Calculated properties

a-InGaZnO₄, Ga atom (bonded to 4 O; 2.66 Å from the defect) at interstitial H (charge +1; as a hydroxyl; nearest metals In at 2.4 Å, Zn at 2.5 Å, Zn at 2.6 Å, In at 2.6 Å and Ga at 2.7 Å) / LAK on r2SCAN geometries (remark: such values missed their lab check; a learned potential made the glass) / ⁷¹Ga QCC (C_Q) -10.5 MHz